Computed values

Calculations on Al₉MgSc₂ in P4/mmm with HISS yield a density of states within about 0.4 eV of the Fermi energy of 0.299 states/eV per atom.
Calculations on Br substituting for S (site 4 of 4) in Ta2NbWS8 in Pmm2 (1 in 32) with r2SCAN+D3(BJ)+SOC yield a density of states within about 0.4 eV of the Fermi energy of 0.451 states/eV per atom.
With r2SCAN+SOC, we obtain for Cd substituting for Ga in Zr5Co2Ga in I4/mcm (1 in 4) a density of states within about 0.4 eV of the Fermi energy of 1.040 states/eV per atom.
With DFT (r2SCAN), we obtain for Ta2Mo6Se15Cl in Cm a density of states within about 0.4 eV of the Fermi energy of 0.363 states/eV per atom.
With r2SCAN+D3(BJ), we obtain for W4MoO12 in I4/mmm a density of states within about 0.4 eV of the Fermi energy of 0.326 states/eV per atom, an electron spin polarization in an energy window around E_F of 6.42 % and a max. atomic spin moment m_s of 1.331 μB.
Calculations on a neutral Ga-on-Pt antisite defect (Ga_Pt) in GaPtRh₆ in C2/m (32-atom cell) with r2SCAN+rVV10 yield a density of states within about 0.4 eV of the Fermi energy of 1.091 states/eV per atom.
Calculations on a neutral Al vacancy (V_Al) in AlMo₂W in Fm-3m (32-atom cell) with DFT-PBEsol yield a density of states within about 0.4 eV of the Fermi energy of 0.869 states/eV per atom.
With DFT (r2SCAN), we obtain for Hf substituting for Ca (next to 6 As and 6 Cu) in Ca3Cu2Ni2As4 in P-3m1 (1 in 9) a density of states within about 0.4 eV of the Fermi energy of 0.407 states/eV per atom.
With hybrid DFT (HSE06), we obtain for CaCu2Zn3 in P6/mmm a density of states within about 0.4 eV of the Fermi energy of 0.379 states/eV per atom.
Calculations on Fe4PdNi7 in P-1 with DFT (LDA) yield a density of states within about 0.4 eV of the Fermi energy of 1.137 states/eV per atom, an electron spin polarization in an energy window around E_F of -48.50 % and a max. atomic spin moment m_s of 2.613 μB.
With hybrid DFT (HSE06), we obtain for AsMgRu in P4/nmm a density of states within about 0.4 eV of the Fermi energy of 0.391 states/eV per atom.
With hybrid DFT (HSE06), we obtain for a Mn-on-Si substitution (Mn_Si) (10-fold site) in Si₃Ta₅ in Fmmm (1 in 12) a density of states within about 0.4 eV of the Fermi energy of 0.256 states/eV per atom, an electron spin polarization in an energy window around E_F of -7.29 %, a total spin magnetic moment of the cell of 4.117 μB and a max. atomic spin moment m_s of 3.982 μB.
With DFT (r2SCAN), we obtain for HfCoNiGa in F-43m a density of states within about 0.4 eV of the Fermi energy of 0.279 states/eV per atom, an electron spin polarization in an energy window around E_F of 21.86 % and a max. atomic spin moment m_s of 1.483 μB.
Calculations on Pd₂TaV in P4mm with rMS-RPBEl (remark: doubtful: the cells may be in different spin or electronic states, so their differences needn't come from the stated change) yield a density of states within about 0.4 eV of the Fermi energy of 0.718 states/eV per atom.
Calculations on a neutral Ba vacancy in Ba2LaCo2TaO8 in P4/mmm (28-atom cell) with hybrid DFT (HSE06) (remark: doubtful: the run may have ended in a false, metastable or unconverged electronic or spin state) yield a density of states within about 0.4 eV of the Fermi energy of 0.077 states/eV per atom, an electron spin polarization in an energy window around E_F of -46.55 %, a total spin magnetic moment of the cell of 12.73 μB and a max. atomic spin moment m_s of 2.974 μB.
Calculations on TaVMo6 in P4/mmm with DFT (LDA) yield a density of states within about 0.4 eV of the Fermi energy of 0.543 states/eV per atom.
With HSE12, we obtain for LaYMg6 in P4/mmm a density of states within about 0.4 eV of the Fermi energy of 0.380 states/eV per atom, a G_Hill of 27.97 GPa, a polycrystalline Young's modulus (Hill) of 68.10 GPa, an elastic stiffness constant C11 of 87.01 GPa, an elastic stiffness constant C12 of 3.12 GPa and an elastic stiffness constant C13 of 30.70 GPa.
With DFT (r2SCAN), we obtain for a neutral Co vacancy (V_Co) in CoCuIn₂ in P4/mmm (32-atom cell) a density of states within about 0.4 eV of the Fermi energy of 0.358 states/eV per atom, an electron spin polarization in an energy window around E_F of -3.89 % and a max. atomic spin moment m_s of 1.365 μB.
With vdW-DF2, we obtain for a Nb-on-vanadium substitution (Nb_V) (site 2 of 3) in PdV₅ in C2/m (1 in 20) a density of states within about 0.4 eV of the Fermi energy of 1.105 states/eV per atom.
With DFT (r2SCAN), we obtain for a neutral Pd-on-Zr antisite defect (Pd_Zr) (13-fold site) in AgPdZr₄ in P4/mmm (24-atom cell) a density of states within about 0.4 eV of the Fermi energy of 0.752 states/eV per atom.
With BEEF-vdW, we obtain for a Pb-on-Sn substitution (Pb_Sn) (next to 10 Nb and 2 Ta) in AsNb₁₀Sn₃Ta₂ in Pmmm (1 in 6) a density of states within about 0.4 eV of the Fermi energy of 1.010 states/eV per atom.
With BLYP, we obtain for Ru substituting for Fe (6-fold site) in Fe3O4 in I41/amd (1 in 12) a density of states within about 0.4 eV of the Fermi energy of 0.913 states/eV per atom, an electron spin polarization in an energy window around E_F of -32.94 %, a total spin magnetic moment of the cell of 49.17 μB and a max. atomic spin moment m_s of 3.887 μB.
Calculations on SrRu2Ga5 in C2/m with DFT (r2SCAN) yield a density of states within about 0.4 eV of the Fermi energy of 0.507 states/eV per atom.
With DFT (r2SCAN), we obtain for an Au-on-Ni substitution (Au_Ni) in FeMnNiPt in Imm2 (1 in 8) a density of states within about 0.4 eV of the Fermi energy of 0.874 states/eV per atom, an electron spin polarization in an energy window around E_F of -6.30 %, a total spin magnetic moment of the cell of 1.825 μB and a max. atomic spin moment m_s of 3.747 μB.
With PBEsol+SOC, we obtain for Mn₃Ni₄Pt in Cmmm a density of states within about 0.4 eV of the Fermi energy of 1.053 states/eV per atom, a max. atomic spin moment m_s of 3.439 μB and a magnitude of the largest atomic orbital magnetic moment of 0.040 μB.
Calculations on a Ni-on-Ge substitution (Ni_Ge) in D019 GeMn₃ (1 in 6) with hybrid DFT (HSE06) yield a density of states within about 0.4 eV of the Fermi energy of 0.434 states/eV per atom, an electron spin polarization in an energy window around E_F of -44.06 %, a total spin magnetic moment of the cell of 70.99 μB and a max. atomic spin moment m_s of 4.032 μB.
Calculations on a Cu-on-Pd substitution (Cu_Pd) (4-fold site) in AgLa₂P₄Pd₃ in C222 (1 in 9) with r2SCAN+SOC yield a density of states within about 0.4 eV of the Fermi energy of 0.309 states/eV per atom.
With hybrid DFT (HSE06), we obtain for a Ti-on-Ca substitution (Ti_Ca) (4-fold site) in Ca₅Pd₂ in P-1 (1 in 20) a density of states within about 0.4 eV of the Fermi energy of 0.588 states/eV per atom.
Calculations on a neutral Ga-on-Cu antisite defect (Ga_Cu) (site 1 of 4) in Cu₄GaTe₅ in Cm (30-atom cell) with DFT (r2SCAN) yield a density of states within about 0.4 eV of the Fermi energy of 0.460 states/eV per atom.
With r2SCAN-L, we obtain for AgLa₄Mg₃ in P4/mmm a density of states within about 0.4 eV of the Fermi energy of 1.028 states/eV per atom.
With r2SCAN+SOC, we obtain for ordered Mg₀.₅Zn₀.₅Rh₂Ga in P4/mmm a density of states within about 0.4 eV of the Fermi energy of 0.289 states/eV per atom.
Calculations on AgAl₂Au in P-1 with MS1 yield a density of states within about 0.4 eV of the Fermi energy of 0.213 states/eV per atom.